First-principles data

BaCr2As2 (I4/mmm, no. 139), (101) surface plane, d_slab = 7.8 Å
functional: PBE
remark: not the ground state
mean nearest-neighbor separation: 2.610 Å
separation of the film's two opposite outermost atomic planes: 6.620 Å
closest atom–atom distance: 2.421 Å

CeNiAs (P63/mmc, no. 194), neutral cerium vacancy, supercell of 24 atoms
functional: r²SCAN
net μ_spin per cell: 4.791 μ_B
maximum atom-resolved spin moment: 0.766 μ_B

PdAu (R-3m), (10-10) surface, 6.5 Å film
functional: revPBE
D(E) averaged from about 0.2 eV below to about 0.2 eV above E_F: 0.855 states/eV per atom

rutile IrO2, (110) surface plane, d_slab = 12.6 Å
functional: PBEsol
calculated band gap: 0.00 eV
measured: bulk IrO2 (rutile, P42/mnm): band gap = 0 eV (metallic, no gap)